DFT results

Within GGA-PBE, AuCuAl2 [#164] is found to have a calculated band gap of 0.00 eV. Cu3Ni5 [#139] was studied in GGA-PBEsol, where its magnetic moment equals 0.23 μB per atom. La3HgN [#221] (external pressure of 1 GPa) was studied in PET-MAD-S 1.6 (machine-learned potential) (remark: without LO-TO splitting), where its highest zone-center phonon equals 267 cm⁻¹. fcc Sb [Fm-3m] was studied in GGA-PBEsol, where its density of states within about 0.2 eV of the Fermi level equals 0.684 states/eV per atom and its mean Fermi velocity equals 14.19 10⁵ m/s.